Simulation summary

Formula, Symmetry, Case, Theory, Remark, Result
amorphous Al2O3 with 7.2 F per nm², -, "O atom (bonded to C) of intact adsorbed CO2, coverage 0.90 per nm²", r2SCAN ΔSCF on r2SCAN+rVV10 geometries, "its lab check passed, but had no case like this; one small patch, and a learned potential made the glass; the surface is metastable, as it has a lower form", initial-state term of ΔEB(O 1s) relative to the substrate line 3.13 eV
hydroxyl-terminated hexagonal La2O3(0001) with a surface OH density of 10.0 nm⁻², -, "O atom (in C2H3O2; bonded to C, and to La of the surface; accepting an H bond from O) of the adsorbed product of the step OH* + AcOH → OAc* + H2O, coverage 0.83 per nm²", r2SCAN ΔSCF on r2SCAN+rVV10 geometries, "its lab check passed, but had no case like this; one of several forms of this termination; the surface is metastable, as it has a lower form; the substrate's O line converged slowly; the product may have lower forms", initial-state term of ΔEB(O 1s) relative to the substrate line 2.11 eV
beta-Ga2O3, -, "Re atom occupying a Ga lattice site (ReGa), charge +4, on the Ga site with 4 O at 1.84 to 1.87 Å, atom: O with 1 Re at 1.74 Å, 1.7 Å from the defect", r2SCAN ΔSCF, such values missed their lab check, "O 1s BE shift due to initial-state effects, relative to the same lattice site in the pristine bulk 3.58 eV"
clean anatase TiO2(101), -, "O atom (bonded to Ru, and to Ti of the surface; one of 2 alike) of intact adsorbed RuO4, coverage 0.86 per nm²", r2SCAN ΔSCF on r2SCAN+rVV10 geometries, "its lab check passed, but had no case like this", initial-state term of ΔEB(O 1s) relative to the substrate line 2.71 eV
clean monoclinic HfO2(001) surface, -, "O atom (bonded to Ru) of intact adsorbed RuO4, coverage 0.95 per nm²", r2SCAN ΔSCF on r2SCAN+rVV10 geometries, "its lab check passed, but had no case like this; the surface is metastable, as it has a lower form; a bond of the surface opens", initial-state term of ΔEB(O 1s) relative to the substrate line 2.70 eV
ordered Hf0.5Zr0.5O2, "Pc, monoclinic", "Sr-Sr pair (SrHf–SrHf), polar orthorhombic phase, Hf and Zr in alternate (001) planes, charge -2, atom: O with 1 O at 1.50 Å, 1 Zr at 2.11 Å, 2 Sr at 2.34 to 2.47 Å and 1 Hf at 2.81 Å, 2.3 Å from the defect", r2SCAN ΔSCF, such values missed their lab check, "O 1s BE shift due to initial-state effects, relative to the same lattice site in the pristine bulk 2.38 eV"
α-cristobalite SiO2(101) with 4.9 single silanols per nm², -, "O atom (in CH5O3Si; bonded to 2 O) of the adsorbed product of the step O-SiH2Me* + O3 → O-SiHMe(OOOH)* (earlier: SiH3Me binds at O-H and loses H as H2), coverage 0.61 per nm²", r2SCAN ΔSCF on r2SCAN+rVV10 geometries, not checked against measurements; the product may have lower forms, initial-state part of the O 1s shift (relative to O bonded to 2 O in gaseous O3) -4.58 eV
Al2O3 on 4H-SiC(0001), -, O atom (bonded to 1 C at 1.44 Å and 1 Al at 1.75 Å with an angle of 138°; 2.4 Å from the defect's centre; 0.5 Å into the amorphous Al2O3 from the interface at the C face (000-1) of 4H-SiC) at an O vacancy (charge -1; spin moment 1 μB; 1.8 Å into the amorphous Al2O3 from the interface at the C face (000-1) of 4H-SiC) in a stack, PBEsol ΔSCF on HSE06 geometries, atoms' shifts narrowly missed their lab check; one small model of the interface, "O 1s core-level shift in the initial-state approximation, relative to the average for atoms inside the amorphous Al2O3 in the absence of the defect 0.24 eV; core-hole screening part of the oxygen 1s XPS peak shift from the mean position inside the defect-free amorphous Al2O3 layer -0.93 eV"